Calculations on O in place of one Cu atom 3.5 Å below the Al-terminated θ-CuAl2(001) surface (O relaxes off the site) with RPBE on rescaled rev-vdW-DF2 geometries (remark: the same calculation in rev-vdW-DF2 missed its lab check on pure metals; metastable, as the impurity lies lower away from the site) yield an energy to replace one copper atom with oxygen, using gaseous H2O minus H2 as the source and solid copper as the sink of 0.67 eV. Calculations on substitutional Ti at a lattice site 2.3 Å below the stepped Mo(321) surface with rev-vdW-DF2 (remark: this method missed its lab check on pure metals) yield a Ti-for-Mo substitution energy vs. solid titanium and molybdenum of -0.95 eV and a segregation energy relative to the equivalent site 4.0 Å below the surface (negative if this site is favored) of -0.10 eV. Calculations on the N_Ir defect 0.8 Å beneath the Si-terminated (011) surface of IrSi (axis convention b < a < c, N relaxes away from the substitutional site) with rev-vdW-DF2 (remark: this method missed its lab check on pure metals; run without spin, though it may be magnetic) yield an energy change on replacing one iridium atom with nitrogen drawn from gaseous NH3 less 3/2 H2, the removed atom going to solid iridium of 2.34 eV. Calculations on Ag in place of one Ta atom in the top plane of the Ta(110) surface with r²SCAN+rVV10 on rescaled rev-vdW-DF2 geometries (remark: the same calculation in rev-vdW-DF2 missed its lab check on pure metals) yield an Ag-for-Ta substitution energy vs. solid silver and tantalum of 0.03 eV and a segregation energy relative to the equivalent site 4.6 Å below the surface (negative if this site is favored) of -0.71 eV. With rev-vdW-DF2, we obtain for a substitutional Co atom in the top layer of Al(111) (remark: this method missed its lab check on pure metals; a lower magnetic state may have been missed) a Co-for-Al replacement energy (reference states: ferromagnetic solid for Co, elemental solid for Al) of -0.22 eV. Calculations on substitutional I at a site 4.6 Å below the Ru(10-10) surface with BEEF-vdW on rescaled rev-vdW-DF2 geometries (remark: the same calculation in rev-vdW-DF2 missed its lab check on pure metals) yield a substitutional formation energy E_f (μ_I from gaseous HI minus 1/2 H2, μ_Ru from bulk solid Ru) of 3.73 eV. Calculations on Ir on Zr's site in amorphous ZrB2 (mean over sites) with DFT (r2SCAN) (remark: not checked against measurements; a learned potential made the glass) yield a substitutional energy with respect to bulk iridium and bulk zirconium of 1.55 eV. With rev-vdW-DF2, we obtain for N in place of one Co atom in the top plane of the ferromagnetic Co(0001) surface (N displaced from the lattice site after relaxation) (remark: this method missed its lab check on pure metals; metastable, as the impurity lies lower away from the site) a reaction energy for substituting N for Co, consuming NH3(g) and releasing 3/2 H2(g) and ferromagnetic Co(s) of 1.89 eV and a segregation energy relative to the equivalent site 4.0 Å below the surface (negative if this site is favored) of -0.80 eV. With RPBE on rescaled rev-vdW-DF2 geometries, we obtain for B in place of one Al atom in the top plane of the Al/Rh-terminated RhAl(110) surface (remark: the same calculation in rev-vdW-DF2 missed its lab check on pure metals) an energy change on replacing one aluminum atom with boron drawn from gaseous BH3 less 3/2 H2, the removed atom going to solid aluminum of 1.68 eV and a segregation energy relative to the equivalent site 4.3 Å below the surface (negative if this site is favored) of -0.29 eV. Calculations on the Ni_Nb defect 3.3 Å beneath the Si-terminated (10-12) surface of NbSi2 with rev-vdW-DF2 (remark: this method missed its lab check on pure metals) yield a Ni-for-Nb replacement energy (reference states: ferromagnetic solid for Ni, elemental solid for Nb) of 1.77 eV and a segregation energy relative to the equivalent site 4.1 Å below the surface (negative if this site is favored) of -0.59 eV. Calculations on antimony substituted for one ruthenium atom 4.2 Å beneath the CsCl-type RuSi(110) surface terminated by both ruthenium and silicon with BEEF-vdW on rescaled rev-vdW-DF2 geometries (remark: the same calculation in rev-vdW-DF2 missed its lab check on pure metals) yield an energy change on replacing one ruthenium atom with antimony drawn from gaseous SbH3 less 3/2 H2, the removed atom going to solid ruthenium of 4.19 eV. With RPBE on rescaled rev-vdW-DF2 geometries, we obtain for substitutional N at a lattice site 0.7 Å below the stepped Rh(211) surface (N displaced from the lattice site after relaxation) (remark: the same calculation in rev-vdW-DF2 missed its lab check on pure metals; metastable, as a structure with a displaced host atom lies over 1 eV lower) an energy change on replacing one rhodium atom with nitrogen drawn from gaseous NH3 less 3/2 H2, the removed atom going to solid rhodium of 2.38 eV and a segregation energy relative to the equivalent site 4.5 Å below the surface (negative if this site is favored) of -1.32 eV.